## ordered Ge₀.₂₅Si₀.₇₅ (No. 42), +2% uniaxial deformation along [100], cell otherwise fixed
r2SCAN results
energy relative to the unstrained cell: 4.883 meV/atom
uniaxial stress, positive in tension: 3.585 GPa

## LiBaF₃ (No. 221), +3% [001] uniaxial strain
PBEsol results
energy relative to the unstrained cell: 3.367 meV/atom
uniaxial stress, positive in tension: 3.251 GPa

## gamma-TiAl (P4/mmm), +3% biaxial strain in the (001) plane
PET-MAD-S 1.6 (machine-learned potential) results
energy relative to the unstrained cell: 13.14 meV/atom
mean in-plane stress, positive in tension: 4.182 GPa

## α-Ti, +1.6% (0001) biaxial strain
MEAM (force field) results
energy relative to the unstrained cell: 5.056 meV/atom
mean in-plane stress, positive in tension: 2.782 GPa

## fluorite-type BaF₂, +2.4% [001] uniaxial strain
vdW-DF results
energy relative to the unstrained cell: 2.793 meV/atom
uniaxial stress, positive in tension: 1.851 GPa

## galena (PbS) (Fm-3m), -1.5% biaxial strain in the (111) plane
PW91 results
energy relative to the unstrained cell: 3.217 meV/atom
mean in-plane stress, positive in tension: -1.252 GPa

## MgGeN₂ (No. 160), +1.5% equibiaxial strain in (0001), other strain components zero
PET-MAD-S 1.6 (machine-learned potential) results
energy relative to the unstrained cell: 5.929 meV/atom
mean in-plane stress, positive in tension: 5.076 GPa

## GaBAs₂ (No. 115), -1% (001) biaxial strain
PET-MAD-S 1.6 (machine-learned potential) results
energy relative to the unstrained cell: 2.149 meV/atom
mean in-plane stress, positive in tension: -1.951 GPa

## fluorite-type NbH₂ (No. 225), +2.4% [001] uniaxial strain
PET-OMat-S (machine-learned potential) results
energy relative to the unstrained cell: 2.161 meV/atom
uniaxial stress, positive in tension: 3.829 GPa

## hexagonal diamond Si (P63/mmc), +1.5% shear strain between [1-100] and [11-20]
PBEsol results
energy relative to the unstrained cell: 0.922 meV/atom
shear stress: 0.987 GPa

## MgO (No. 225), [110]–[001] shear strain: +3%
PBE results
energy relative to the unstrained cell: 3.867 meV/atom
shear stress: 4.302 GPa

## SrAlSiH (P3m1), -2.25% biaxial strain in the (0001) plane
PBE results
energy relative to the unstrained cell: 10.77 meV/atom
mean in-plane stress, positive in tension: -4.124 GPa

## SrMg2Sb2 (P-3m1), +2% biaxial strain in the (0001) plane
r2SCAN results
energy relative to the unstrained cell: 6.817 meV/atom
mean in-plane stress, positive in tension: 1.766 GPa

## AlBAs₂ (No. 160), -2.25% (0001) biaxial strain
PBE results
energy relative to the unstrained cell: 11.39 meV/atom
mean in-plane stress, positive in tension: -4.464 GPa

## MgZnO2 (P-6m2), -2% biaxial strain in the (0001) plane
LDA results
energy relative to the unstrained cell: 7.842 meV/atom
mean in-plane stress, positive in tension: -6.089 GPa

## Cu (Fm-3m), +1.5% biaxial strain in the (001) plane
SevenNet-l3i5 (machine-learned potential) results
energy relative to the unstrained cell: 1.527 meV/atom
mean in-plane stress, positive in tension: 1.307 GPa